| Crystal | Symmetry | Method | Result |
|---|---|---|---|
| Nb₄Co₄Si₇ | I4/mmm, tetragonal | r²SCAN | mean Bader charge (Nb) 1.01 e; mean Bader charge (Co) -0.71 e; mean Bader charge (Si) -0.17 e |
| V2As | Cmce | r²SCAN | mean Bader charge (V) 0.76 e; mean Bader charge (As) -1.52 e |
| Ni4Cu2Zn3 | C2/m | r²SCAN | mean Bader charge (Ni) -0.16 e; mean Bader charge (Cu) -0.04 e; mean Bader charge (Zn) 0.24 e |
| SrPd₃Te | I4mm, tetragonal | r²SCAN | mean Bader charge (Sr) 1.45 e; mean Bader charge (Pd) -0.43 e; mean Bader charge (Te) -0.16 e |